Computed values

At the r2SCAN with HSE06's shift level, a-Ta2O5-TiO2-Nb2O5 (36.5 mol% Ta2O5 and 9.5 mol% Nb2O5, balance TiO2) (remark: a learned potential made the glass) shows a theoretical Tauc gap of 4.21 eV and a refractive index at 633 nm of 2.228.

According to r2SCAN with HSE06's shift, amorphous Sn80Si15In5 oxide (remark: a learned potential made the glass) has a theoretical Tauc gap of 2.48 eV and a refractive index at 633 nm of 1.995.

At the r2SCAN level, a-In2O3-GeO2 (40 mol% GeO2, balance In2O3) (remark: a learned potential made the glass) shows a static dielectric constant ε0 of 14.8.

At the r2SCAN with HSE06's shift level, amorphous Zn65Sn35 oxide (remark: a learned potential made the glass) shows a refractive index at 633 nm of 2.069.

At the r2SCAN+rVV10 level, amorphous Si71C29 at 2.454 g/cm³ (remark: a learned potential made the glass) shows a tensile modulus of 159 GPa, an average bond length of 2.127 Å, an energy of formation ΔEf of 0.271 eV/atom and a pressure of -6.0 GPa.

At the r2SCAN with HSE06's shift level, a-B0.58Si0.24Y0.18O0.76N0.57 (remark: a learned potential made the glass) shows a theoretical Tauc gap of 4.87 eV and a refractive index at 633 nm of 1.799.

According to r2SCAN+rVV10, a-SiO2-CaO (36 mol% CaO, balance SiO2) (remark: a learned potential made the glass) has a mass density of 2.640 g/cm3, a tensile modulus of 65.2 GPa, a mean cation coordination number of 4.77, an average bond length of 1.985 Å and an energy of formation ΔEf of -3.13 eV/atom.

At the r2SCAN level, amorphous Hf45Y31Zr24 oxide (remark: a learned potential made the glass) shows a static dielectric constant ε0 of 19.3.